Calculated properties

With r2SCAN+rVV10, we obtain for wurtzite ZnS with Ca on 8.33% of the cation sites (stress-free, one quasi-random Zn44Ca4S48 cell) an average effective coordination number of Zn of 4.0, a mean bond distance of Zn to its bonded neighbours of 2.334 Å, an average effective coordination number of Ca of 4.1, a mean bond distance of Ca to its bonded neighbours of 2.646 Å, an average effective coordination number of S of 3.9 and a mean bond distance of S to its bonded neighbours of 2.344 Å.
With r2SCAN+rVV10, we obtain for cobalt-doped ZnO, rocksalt phase, doping level 4.17% of cation sites (cell and ions relaxed to zero stress, single Zn₄₆Co₂O₄₈ SQS cell) an average effective coordination number of Zn of 6.0, a mean bond distance of Zn to its bonded neighbours of 2.126 Å, an average effective coordination number of Co of 6.0, a mean bond distance of Co to its bonded neighbours of 2.125 Å, an average effective coordination number of O of 6.0 and a mean bond distance of O to its bonded neighbours of 2.126 Å.